{"formula": "4H-SiC", "case": "Cl on the C site adjacent to P on the C site, 4H structure, net charge 0, Cs-symmetric geometry", "xc": "RPBE at r2SCAN's lattice", "average distance between the defect P atom and 4 neighboring Si atoms [Å]": 2.125}